DFT results

1. gaseous ZnMe(SiH3): PBE0-D3(BJ) dipole moment 0.94 D, HOMO energy -7.03 eV, theoretical HOMO-LUMO gap 6.23 eV, zero-point energy 155.2 kJ/mol, standard entropy at 298 K 330 J/(mol K), harmonic wavenumber of the strongest infrared band 2186 cm-1